subsurface interstitial N under the Rh(111) surface, the most weakly bound atom of an adsorbed layer of 10.6 N atoms/nm² (6 per cell), with the others left on the surface, most stable site up to 2.15 Å deep by RPBE on rescaled rev-vdW-DF2 geometries (remark: the same calculation in rev-vdW-DF2 missed its lab check on pure metals; reference state: metastable, as a structure with two adatoms bonded lies lower) -> relative energy vs. surface N -0.04 eV
N at a subsurface interstitial site of Al-terminated RuAl(100), weakest-bound of 4 N_ads per cell (5.6 nm⁻²) taken to its lowest-energy N_sub site ≤ 2.15 Å deep, the rest remaining N_ads by rev-vdW-DF2 (remark: this method missed its lab check on pure metals; metastable, as a structure with another adatom moved lies lower) -> relative energy vs. surface N 1.35 eV